First-principles data

Q: What does r2SCAN+rVV10 give for the (001) surface of BaPtCd in P4/nmm?
A: The surface energy is 0.47 J/m².